First-principles data

r²SCAN+rVV10 gives the etch step *TiCl + HF(g) → *TiCl-F + H (on 1 O) (HF splitting its H-F bond) on rutile TiO2(110) after chlorination to a terminal Cl density of 2.6/nm² and a bridging Cl density of 2.6/nm² (simulation cell with a 1.15 nm² cross-section parallel to the surface) (remark: includes the strain of a crowded layer; sensitive to the slab's thickness; the saddle covers only a later part of the step; the saddle may be that of another motion) a Ti-F separation at the saddle point (bond formed in the reaction) of 2.25 Å, an interatomic F-H distance in the activated complex (bond cleaved by the reaction) of 0.94 Å and a lower bound on the magnitude of the transition-state imaginary frequency of 285 cm-1.